LaK3Br6 (R-3) by GGA-PBEsol => G_Hill 4.58 GPa, Hill Young's modulus EH 12.28 GPa, elastic tensor component C11 19.82 GPa, elastic tensor component C12 11.46 GPa, elastic tensor component C13 9.78 GPa
Ga6Pt2Ni2La (Amm2) by SevenNet-0 (machine-learned potential) => G_Hill 22.26 GPa, Hill Young's modulus EH 62.75 GPa, highest zone-center phonon frequency of the computed cell 203.4 cm⁻¹, E_mix (ref. LaPt4Ga6 and LaNi4Ga6, both P-6m2) -13.09 meV atom⁻¹, VRH Poisson's ratio 0.409, polycrystalline P-wave velocity 3.869 km s⁻¹
WPd3 (Pmmn) by SevenNet-0 (machine-learned potential) => G_Hill 43.47 GPa, Hill Young's modulus EH 122.0 GPa, VRH Poisson's ratio 0.403, polycrystalline P-wave velocity 4.422 km s⁻¹, transverse elastic wave velocity in the polycrystal 1.781 km s⁻¹, θD from the mean sound velocity 242.2 K
PbCoNb (F-43m) by HSE06 => G_Hill 71.48 GPa, Hill Young's modulus EH 187.4 GPa, elastic tensor component C11 303.7 GPa, elastic tensor component C12 96.17 GPa, elastic tensor component C44 55.48 GPa, VRH Poisson's ratio 0.311
Cd4AlGa3As4S4 (R3m) by GGA-PBEsol => G_Hill 29.14 GPa, Hill Young's modulus EH 76.09 GPa, elastic tensor component C11 108.6 GPa, elastic tensor component C12 43.17 GPa, elastic tensor component C13 39.52 GPa, elastic tensor component C33 125.9 GPa
InK3Br4 (I4/mmm) by LDA => G_Hill 10.12 GPa, Hill Young's modulus EH 26.68 GPa, elastic tensor component C11 59.58 GPa, elastic tensor component C12 6.73 GPa, elastic tensor component C13 7.07 GPa, elastic tensor component C33 59.15 GPa
Ga2BAs2Sb (Imm2) by r²SCAN => G_Hill 57.82 GPa, Hill Young's modulus EH 139.8 GPa, VRH Poisson's ratio 0.209, polycrystalline P-wave velocity 5.332 km s⁻¹, transverse elastic wave velocity in the polycrystal 3.232 km s⁻¹, θD from the mean sound velocity 384.9 K
Ag12InAu3 (Fmm2) by MACE-MPA-0 (machine-learned potential) => G_Hill 25.86 GPa, Hill Young's modulus EH 70.23 GPa, highest zone-center phonon frequency of the computed cell 142.2 cm⁻¹, E_mix (ref. Ag3In and Ag3Au, both Pmmn) -0.790 meV atom⁻¹, VRH Poisson's ratio 0.358, polycrystalline P-wave velocity 3.203 km s⁻¹
Mg2Zn3S4O (C2) by HSE06 => G_Hill 30.63 GPa, Hill Young's modulus EH 81.21 GPa, E_mix (ref. Mg2Zn3O5 and Mg2Zn3S5, both C2) 24.27 meV atom⁻¹, VRH Poisson's ratio 0.326, polycrystalline P-wave velocity 5.859 km s⁻¹, transverse elastic wave velocity in the polycrystal 2.980 km s⁻¹
SrBa3O4 (Amm2) by MACE-MPA-0 (machine-learned potential) => G_Hill 12.75 GPa, Hill Young's modulus EH 35.24 GPa, highest zone-center phonon frequency of the computed cell 391.8 cm⁻¹, VRH Poisson's ratio 0.382, polycrystalline P-wave velocity 3.949 km s⁻¹, transverse elastic wave velocity in the polycrystal 1.726 km s⁻¹
Hf2ZrSnO8 (P-42m) by r²SCAN => G_Hill 47.40 GPa, Hill Young's modulus EH 133.1 GPa, E_mix (ref. Zr3SnO8 and Hf3SnO8, both P-43m) 0.463 meV atom⁻¹, VRH Poisson's ratio 0.404, polycrystalline P-wave velocity 5.823 km s⁻¹, transverse elastic wave velocity in the polycrystal 2.334 km s⁻¹
ZrAgCu2LiSe4 (P-42m) by SevenNet-0 (machine-learned potential) => G_Hill 6.21 GPa, Hill Young's modulus EH 17.69 GPa, highest zone-center phonon frequency of the computed cell 274.2 cm⁻¹, VRH Poisson's ratio 0.424
SnPd6La2Ge (C2/m) by PET-MAD-S 1.6 (machine-learned potential) => G_Hill 26.99 GPa, Hill Young's modulus EH 73.32 GPa, highest zone-center phonon frequency of the computed cell 285.1 cm⁻¹, E_mix (ref. LaPd3Ge and LaPd3Sn, both Imma) 0.144 meV atom⁻¹, VRH Poisson's ratio 0.358, polycrystalline P-wave velocity 3.722 km s⁻¹
Zr4AuGa (P4/mcc) by PET-OMat-S (machine-learned potential) => G_Hill 20.39 GPa, Hill Young's modulus EH 57.38 GPa, elastic tensor component C11 132.8 GPa, elastic tensor component C12 88.02 GPa, elastic tensor component C13 88.49 GPa, elastic tensor component C33 133.3 GPa
Sr4Cu4Bi3Sb (Imm2) by PET-OMat-S (machine-learned potential) => G_Hill 27.82 GPa, Hill Young's modulus EH 68.21 GPa, highest zone-center phonon frequency of the computed cell 161.9 cm⁻¹, E_mix (ref. SrCuBi and SrCuSb, both P63/mmc) 2.878 meV atom⁻¹, VRH Poisson's ratio 0.226, polycrystalline P-wave velocity 3.413 km s⁻¹
BeNa2GeCl6 (R3) by MACE-MPA-0 (machine-learned potential) => G_Hill 5.39 GPa, Hill Young's modulus EH 14.37 GPa, elastic tensor component C11 26.08 GPa, elastic tensor component C12 12.44 GPa, elastic tensor component C13 9.73 GPa, elastic tensor component C33 16.75 GPa
Ag2Co3 (P3m1) by PET-OMat-S (machine-learned potential) => G_Hill 41.61 GPa, Hill Young's modulus EH 113.1 GPa, elastic tensor component C11 219.9 GPa, elastic tensor component C12 123.3 GPa, elastic tensor component C13 80.10 GPa, elastic tensor component C33 205.8 GPa
RhNb5 (P2/m) by MACE-MPA-0 (machine-learned potential) => G_Hill 53.76 GPa, Hill Young's modulus EH 148.7 GPa, VRH Poisson's ratio 0.384, polycrystalline P-wave velocity 5.617 km s⁻¹, transverse elastic wave velocity in the polycrystal 2.442 km s⁻¹, θD from the mean sound velocity 316.8 K
V2RuBaO8 (P-3m1) by MACE-MPA-0 (machine-learned potential) => G_Hill 23.40 GPa, Hill Young's modulus EH 62.65 GPa, elastic tensor component C11 125.2 GPa, elastic tensor component C12 72.76 GPa, elastic tensor component C13 38.02 GPa, elastic tensor component C33 73.17 GPa
BiGaCsH (P3m1) by SevenNet-l3i5 (machine-learned potential) => G_Hill 6.92 GPa, Hill Young's modulus EH 16.73 GPa, elastic tensor component C11 26.31 GPa, elastic tensor component C12 11.01 GPa, elastic tensor component C13 1.11 GPa, elastic tensor component C33 14.73 GPa
In3La12Mg (P4/mmm) by PET-OMat-S (machine-learned potential) => G_Hill 16.08 GPa, Hill Young's modulus EH 41.67 GPa, elastic tensor component C11 48.41 GPa, elastic tensor component C12 27.09 GPa, elastic tensor component C13 27.23 GPa, elastic tensor component C33 46.15 GPa
Sn3SbBi3 (P-1) by PET-OMat-S (machine-learned potential) => G_Hill 14.76 GPa, Hill Young's modulus EH 39.70 GPa, VRH Poisson's ratio 0.345
NiPdSi (P-62m) by MACE-MPA-0 (machine-learned potential) => G_Hill 34.87 GPa, Hill Young's modulus EH 97.88 GPa, elastic tensor component C11 239.5 GPa, elastic tensor component C12 201.9 GPa, elastic tensor component C13 160.1 GPa, elastic tensor component C33 152.6 GPa
Ag3Cs3As2 (R-3m) by r²SCAN => G_Hill 7.79 GPa, Hill Young's modulus EH 20.82 GPa, elastic tensor component C11 32.33 GPa, elastic tensor component C12 11.72 GPa, elastic tensor component C13 16.48 GPa, elastic tensor component C33 39.58 GPa